Calculated properties

## amorphous In-Zn-O with In:Zn = 1:3, O atom (bonded to 1 In and 3 Zn; 3.33 Å from the defect) at two interstitial H from a split H2 (charge 0; as one H on metal and a hydroxyl; the metals nearest to either H are Zn at 1.6 Å, Zn at 1.7 Å, Zn at 2.5 Å, Zn at 2.5 Å and In at 2.7 Å)
HSE06 on r2SCAN geometries results
remark: such values missed their lab check; a learned potential made the glass; includes a lasting rearrangement of the glass
quadrupole coupling C_Q of ¹⁷O: 3.05 MHz

## GaP [No. 216], arsenic on the gallium sublattice at the P-core 90° Shockley partial dislocation, Burgers vector 1/6⟨112⟩, line along ⟨110⟩, glide plane (111), core structure: glide set, with the double-period reconstruction, one defect per 15.4 Å of line
HSE06 on r2SCAN geometries results
remark: the same calculation in r2SCAN missed its lab check in Si; includes the potential of a charged line, which depends on the cell
binding energy to the dislocation (positive if they attract, Fermi level 0.52 eV above the valence band): 0.45 eV
binding energy to the dislocation (positive if they attract, Fermi level 1.48 eV above the valence band): 2.35 eV

## diamond-cubic Ge, phosphorus–vacancy pair, lowest-energy configuration for each charge state
DD-r2SCAN results
lowest principal value of the elastic dipole (positive if it expands the crystal) (charge 0): -19.6 eV
middle principal value of the elastic dipole (positive if it expands the crystal) (charge 0): -8.8 eV
highest principal value of the elastic dipole (positive if it expands the crystal) (charge 0): 1.3 eV

## atomic N adsorbed on hydroxylated MgO(111), with 13.1 bridging OH per nm², coverage of 1.09 nm⁻²
r2SCAN+rVV10 results
remark: not checked against measurements; at best metastable, as a reacted form is lower in r2SCAN+rVV10
adsorption energy (negative if bound): -0.11 eV
adsorption energy (against half a free N2 molecule): 4.68 eV

## elementary step Si3H8* → SiH3SiH2* + SiH3* on the Si-terminated tetragonal WSi2(112) slab bearing 12.9 O per nm², cell cross-section 1.24 nm^2
RPBE//rev-vdW-DF2 results
remark: the surface itself rearranges; the layer rearranges into a higher form than its reference, and a lower one may exist; may include a further rebuilding of the surface; a lower path may have been missed; no saddle, and the path may rise further
energy of the proposed path's top above the separately adsorbed products: 2.38 eV
energy of the proposed path's top relative to the gas-phase reactant: 3.15 eV

## niobium cluster (n = 4) on a bare GaN(10-10) substrate, best structure from the search, no reaction with the substrate
HSE06+D3(BJ)//r2SCAN+rVV10 results
remark: the same calculation in r2SCAN+rVV10 missed its lab check; the intact adatom is only metastable; the flat form isn't level
binding energy per atom against isolated adatoms (positive if bound): 0.58 eV

## N-for-Si substitution in the near-interface region of SiO2 on polar-oriented 4H-SiC, 4H-SiC(000-1)/SiO2, C face, interface 2, 0.6 Å inside the SiC, site coordination 4 C
HSE06 results
remark: one site in one model; one charge is only metastable; includes a wider rearrangement of the stack; this method missed its lab check; includes rebonding
mass-weighted displacement ΔQ between the charge states (-1/-3): 4.3 amu^½ Å

## reactant complex of the gas-phase abstraction Ir(EtCp)(CO)2 + NH2 → Ir(cyclo[C(CH2CH2)CHCHCHCH])(CO)2 + NH3, total electron spin 1/2
PW6B95-D3(BJ)//ωB97X-D3(BJ) results
remark: not checked against measurements
enthalpy at 298 K relative to the separated reactants: -14.9 kJ/mol

## diamond cubic Si [No. 227], defect pair of indium at a substitutional site and tellurium at a substitutional site, charge 0, spin 1/2, about C3v symmetry, nucleus: Si with 4 Si at 2.35 to 2.36 Å, 5.77 Å from the atom with the most spin, mean of 6 alike
DD-PBE0 on HSE06 geometries results
remark: the cell is far too small for this state; the isotropic part lacks core polarization
isotropic ²⁹Si hyperfine coupling a: -21.5 MHz
axial ²⁹Si hyperfine coupling b (A∥ = a + 2b): -0.34 MHz

## hydroxylated (101) surface of α-cristobalite SiO2, 4.9 OH nm⁻², all single silanols, reaction O-SiMe(OMe)2* + O3 → O-Si(OMe)2(OOOMe)* (oxidant's insertion; following O-H* + SiMe(OMe)3 → O-SiMe(OMe)2* + MeOH; the grafted Si is bonded to one O of the surface), periodic surface cell, 1.63 nm²
HSE06-D3(BJ)//r2SCAN+rVV10 results
remark: not checked against measurements; other bonds change too
reaction energy (from the separated reactants to the product): -2.74 eV

## clean (10-10) face of AlN, reaction GeH4(g) → GeH3* + H* (dissociative adsorption; GeH3 goes to the N atom and H to the Al atom) at two bonded surface atoms (bare Al and bare N), periodic surface cell, 1.23 nm²
transition-state theory on RPBE//r2SCAN+rVV10 results
remark: r2SCAN+rVV10 missed its lab check on barriers
log10 of the rate of crossing the barrier in s⁻¹ (from the gas at 1 Torr, per free site, 1100 °C): 1.3
log10 of the rate of crossing the barrier in s⁻¹ (from the gas at 1 Torr, per free site, 1350 °C): 1.6
log10 of the rate of crossing the barrier in s⁻¹ (from the gas at 1 Torr, per free site, 1600 °C): 1.9

## amorphous LaAlO3 with one added Co atom, charge q = +2, average of all cells
r2SCAN results
remark: a learned potential made the glass
Bader charge of Co (at the transition state of migration): 1.19 e
net spin moment (at the transition state of migration): 3 μB
distance from Co to its nearest atom (at the transition state of migration): 1.81 Å
strain energy of the glass (at the transition state of migration): 4.56 eV

## baddeleyite-type HfO2, defect pair of titanium incorporated on the hafnium sublattice and interstitial nitrogen, M_tot = 0 μ_B at q = +1, M_tot = 1 μ_B at q = 0, metastable state at q = +1
HISS results
remark: a lower electronic state was found; one charge is never the lowest (negative U); such values missed their lab check
emission width at 0 K (electron capture at charge +1): 0.59 eV

## reaction CoCp(CO)2* → CoCp(CO)* + CO* on Co/Si-terminated CoSi(100) precovered with 5.1 I per nm², cell cross-section 1.56 nm^2
r2SCAN+rVV10//rev-vdW-DF2 results
remark: the same calculation in rev-vdW-DF2 missed its lab check on clean surfaces' barriers; the energy of spin polarization is rev-vdW-DF2's; the slab's lower magnetic state isn't used
activation barrier from the adsorbed reactant: 0.61 eV
energy of the transition state relative to the gas-phase reactant: -0.05 eV
energy of the transition state less that on the clean surface, both relative to the gas: 2.12 eV

## amorphous In-Ga-Zn-O (In:Ga:Zn = 1:3:6), O atom (bonded to 1 In, 1 Ga and 1 Zn at 1.80 to 2.20 Å), pristine, quenched model 8
LAK on r2SCAN geometries results
remark: such values missed their lab check; a learned potential made the glass
quadrupole coupling C_Q of ¹⁷O: 3.04 MHz

## monoclinic ZrO2, defect pair of nitrogen incorporated on the oxygen sublattice and nitrogen incorporated on the oxygen sublattice, lowest-energy configuration for each charge state
r2SCAN results
remark: not checked against measurements
relaxation volume (charge +3, Fermi level at the valence band top): 3.5 Å³
relaxation volume (charge +3, Fermi level at the conduction band bottom): 3.9 Å³

## SiBrCl* → SiBr* + Cl* on the Sc/Si-terminated ScSi(010) surface (lattice constants c < a < b)
harmonic transition-state theory on optB88-vdW//rev-vdW-DF2 results
remark: the same calculation in rev-vdW-DF2 missed its lab check on barriers; an adsorbate has partly split; the barrier may be far too high, as the path may not begin at the reactant's lowest pose; the saddle is mainly another motion than the bond's breaking
log10 of the backward rate constant in s⁻¹ (300 °C, per site at unit coverages): -4.4

## Langmuir–Hinshelwood step between Ir(hfac)* and H* forming Ir* and Hhfac* on Ir(100), Hhfac: hexafluoroacetylacetone (enol), hfac: hexafluoroacetylacetonate
harmonic transition-state theory on r2SCAN+rVV10//rev-vdW-DF2 results
remark: the same calculation in rev-vdW-DF2 missed its lab check on barriers; only an estimate, as no saddle converged
log10 of the forward rate constant in s⁻¹ (200 °C, per site at unit coverages): -2.5
log10 of the forward rate constant in s⁻¹ (300 °C, per site at unit coverages): 0.4
log10 of the forward rate constant in s⁻¹ (400 °C, per site at unit coverages): 2.4
log10 of the backward rate constant in s⁻¹ (300 °C, per site at unit coverages): 2.8

## zircon-type ZrSiO4, interstitial arsenic
HSE06 results
remark: the guest may have taken a host atom's site
distance from the As atom to its nearest neighbour, O (charge +3): 1.75 Å

## an O vacancy with added F near the interface of Al2O3 on In-terminated InP(001), 0.1 Å into the amorphous Al2O3 from interface 1, the upper cation-terminated (001) face of InP against Al2O3
r2SCAN results
remark: one site in one model; includes a wider rearrangement of the stack; a lower structure may be missing; not checked against measurements
binding energy (positive if bound) relative to a free F atom (Fermi level at the VBM of InP): 6.90 eV

## amorphous In-Ga-O with In:Ga = 2:1, O atom (bonded to 1 In and 2 Ga at 1.89 to 2.11 Å), pristine, quenched model 8
LAK on r2SCAN geometries results
remark: such values missed their lab check; a learned potential made the glass
quadrupole coupling C_Q of ¹⁷O: 4.41 MHz

## the reaction CH3NC(CH3)NCH2* → CH3NC(CH2)NCH2* + H* on Al/Cu-terminated η2-CuAl(001) (axes b < c < a)
rev-vdW-DF2 results
remark: this method missed its lab check
activation barrier from the adsorbed reactant: 1.50 eV
energy of the transition state relative to the gas-phase reactant: -2.12 eV

## nitrogen on the oxygen site near the interface of a-HfO2 on a-InGa3Zn2O8, a-InGa3Zn2O8 side, 6.4 Å from interface 1, local coordination 2 Ga + 1 In
HSE06 results
remark: one site in one model; this method missed its lab check
isotropic N-14 hyperfine coupling of the atom with the most spin (charge state 0): 33.3 MHz

## bimolecular gas-phase exchange NbI5 + Al(C2H5)3 → Nb(C2H5)I4 + Al(C2H5)2I
ωB97M-V on a saddle from the learned potential OrbMol-v2 results
remark: not checked against measurements; DFT didn't confirm this saddle
transition-state electronic energy relative to the separated reactants (singlet path, step 2 of 2): -68.6 kJ/mol